With LAK on r2SCAN geometries, we obtain for a Ga atom (bonded to 4 O; 3.99 Å from the defect) (the lower in coupling of 2 such) at an O vacancy (charge 0; the missing O was bonded to 1 In, 1 Ga and 2 Zn; nearest metals Ga at 1.8 Å, In at 2.3 Å, Zn at 2.5 Å, Zn at 2.5 Å and Zn at 3.2 Å) in amorphous InGaZnO4 (remark: such values missed their lab check; a learned potential made the glass) a nuclear quadrupole coupling constant C_Q of ⁷¹Ga of 7.9 MHz.